DFT results

AlInPAs (11$\bar{2}$0) surface (P3m1), 6.1 Å thick film by HSE06 => computed electronic band gap 1.73 eV
InAl2N3 (Cmc21) by LDA => computed electronic band gap 1.81 eV